| formula | symmetry | functional | remark | formation energy from the elements [eV/atom] | measured |
|---|---|---|---|---|---|
| RbN3 | R-3m | PBEsol+D3(BJ) | - | -0.29 | RbN3 (I4/mcm): formation enthalpy -0.29 kJ/mol, or -0.000751 eV/atom |
| scandium(III) telluride (Sc2Te3) | P21/m, #11 | DFT-r2SCAN | - | -1.44 | - |
| Pb2MgSnS4 | P2/m, #10 | DFT-r2SCAN | - | -0.81 | - |
| Ga2AlSbAs2 | Cm, #8 | PET-OMAD-S (machine-learned potential) | - | -0.26 | - |
| SrAlF6 | Fm-3m, #225 | DFT-HSE06 | - | -3.15 | - |
| In2Al5As4P3 | R3m, #160 | SCAN+rVV10 | doubtful: it includes the strain energy of another functional's geometry | -0.51 | - |
| Cd2SiGeP4 | I-4, #82 | DFT-r2SCAN | - | -0.22 | - |
| CsRbSrSe2O8 | R3m, #160 | DFT-r2SCAN | - | -1.69 | - |